Calculated properties

ordered Hf₀.₅Zr₀.₅O₂ [Pc], point defect S(O), polar orthorhombic phase, Hf and Zr in alternate (001) planes, charge -1, spin 1/2, on the O site with 1 Hf and 2 Zr at a mean 2.11 Å, about C1 symmetry, nucleus: Zr with 6 O at 2.10 to 2.38 Å and 1 S at 2.37 Å, with the most spin by DD-PBE0 on HSE06 geometries (remark: hardly checked against measurements for such a metal; much of the isotropic part may be the PAW potential's error; the isotropic part is numerically unsure by about 3 MHz; the orbital term is left out, and may be large; the isotropic part lacks core polarization) => ⁹¹Zr isotropic hyperfine coupling constant 71.1 MHz